At the DD-r2SCAN level, La incorporated on the Zr sublattice next to N incorporated on the O sublattice (La_Zr–N_O) in HfZrO4 [Pc] (ordered alloy, lowest-energy configuration for each charge state) (remark: not checked against measurements) shows a lowest principal value of the elastic dipole (positive if it expands the crystal) (charge +2, Fermi level at the valence band top) of 18.8 eV, a middle principal value of the elastic dipole (positive if it expands the crystal) (charge +2, Fermi level at the valence band top) of 24.6 eV and a highest principal value of the elastic dipole (positive if it expands the crystal) (charge +2, Fermi level at the valence band top) of 33.0 eV. At the r2SCAN meta-GGA level, Sn incorporated on the In sublattice next to Zn incorporated on the In sublattice (Sn_In–Zn_In) in bixbyite In2O3 (lowest formation energy configuration for each q) (remark: not checked against measurements) shows a lowest principal value of the elastic dipole (positive if it expands the crystal) (charge 0) of -8.2 eV, a middle principal value of the elastic dipole (positive if it expands the crystal) (charge 0) of -6.5 eV and a highest principal value of the elastic dipole (positive if it expands the crystal) (charge 0) of -5.3 eV.